First-principles data

## HfVC (space group Fmmm)
PBEsol results
B$_{0}$: 215 GPa

## SrSbO$_{2}$Cl (space group Cmcm)
MACE-MPA-0 (machine-learned potential) results
B$_{0}$: 46 GPa

## AlMgPt$_{6}$ (space group Fm$\bar{3}$m)
HISS results
B$_{0}$: 237 GPa

## NiScLiGe (space group F$\bar{4}$3m)
PBEsol results
B$_{0}$: 111 GPa

## B2 PtAl (space group Pm$\bar{3}$m)
PBEsol results
B$_{0}$: 203 GPa

## Ag$_{2}$Na$_{4}$Rb$_{2}$SO$_{3}$ (space group Pm)
PBEsol results
B$_{0}$: 29 GPa

## BiLaLi$_{2}$Se$_{4}$ (space group P2/m)
PBEsol results
B$_{0}$: 41 GPa

## Au6In (space group P4/mmm)
PBEsol results
B$_{0}$: 135 GPa

## Ba2NiZnAs2 (space group P-6m2)
PET-OMat-S (machine-learned potential) results
B$_{0}$: 43 GPa

## PdBaO$_{3}$ (space group P6$_{3}$22)
SevenNet-0 (machine-learned potential) results
B$_{0}$: 79 GPa

## cubic perovskite BaSiO$_{3}$ (space group Pm$\bar{3}$m)
MACE-MPA-0 (machine-learned potential) results
B$_{0}$: 180 GPa

## Ga$_{2}$Mo$_{5}$Hf (space group P$\bar{4}$m2)
PET-OMat-S (machine-learned potential) results
B$_{0}$: 187 GPa

## CuAl2-type NiTa$_{2}$ (space group I4/mcm)
r²SCAN results
B$_{0}$: 230 GPa

## ordered Ba$_{0.5}$Ca$_{0.5}$Ag$_{2}$S$_{2}$ (space group C2/m)
PBEsol results
B$_{0}$: 65 GPa

## Zn$_{2}$OS (space group I$\bar{4}$2d)
HISS results
B$_{0}$: 113 GPa

## Ti3S (space group R-3c)
PBEsol results
B$_{0}$: 127 GPa

## ordered Ga$_{0.5}$Al$_{0.5}$BN$_{2}$ (space group Cm)
PBEsol results
B$_{0}$: 263 GPa

## LaCaS$_{2}$ (space group P4/mmm)
PET-OMAD-S (machine-learned potential) results
B$_{0}$: 69 GPa

## LiSbSe$_{2}$ (space group R$\bar{3}$m)
PBEsol results
B$_{0}$: 43 GPa

## Be2CdZn2Te5 (space group I-4m2)
HSE06 results
B$_{0}$: 51 GPa

## CsCa4P2As (space group P4/mmm)
PET-MAD-S 1.6 (machine-learned potential) results
B$_{0}$: 19 GPa

## NiMgP (space group P$\bar{6}$m2)
PBEsol results
B$_{0}$: 106 GPa

## Cu$_{2}$IrMn (space group I4/mmm)
SevenNet-0 (machine-learned potential) results
B$_{0}$: 142 GPa

## Cu$_{4}$Si (space group I4/m)
LDA results
B$_{0}$: 190 GPa